First-principles data

[DD-RSH-CAM] hexagonal SnSSe (No. 186), point defect Ga_{Sn}, 1 in 8: computed electronic gap between occupied and empty levels = 0.000 eV
[r2SCAN+SOC] Ta5Mo (C2/m), (100) surface, 4.9 Å film (remark: doubtful: it includes the strain energy of another functional's geometry): E_surf = 2.79 J m-2
[HSE12] rhombohedral Pb3Sn2Se5(11-20) surface (No. 166), 4.3 Å film: computed minimum vertical band gap = 2.065 eV
[PBEsol] monoclinic PdAg2F5 (No. 15): bulk modulus B_0 = 55 GPa
[TASK] tetragonal YBiSe(100) surface (No. 129), 10.6 Å film: work function Φ = 4.36 eV
[HSE06] monoclinic InGa6Sb7 (No. 8), neutral point defect V_{Ga} (site 4 of 6), 42-atom cell, from the pure elements (remark: doubtful: it includes the strain energy of another functional's geometry): E_f = 2.96 eV
[r2SCAN+D3(BJ)] LaBiRu2O6 (Imm2), neutral Ru vacancy, 30-atom cell, from the pure elements (remark: doubtful: it includes the strain energy of another functional's geometry): E_f = -0.97 eV
[r2SCAN+D3(BJ)] monoclinic PbCdBr2I2 (No. 12), neutral point defect V_{Pb}, 36-atom cell, from the pure elements: E_f = 4.26 eV